Task: estimate the LDA result for the (11-20) surface of BeZn2S3 (P3m1) (3.7 Å film).
Answer: calculated Eg (direct) 3.286 eV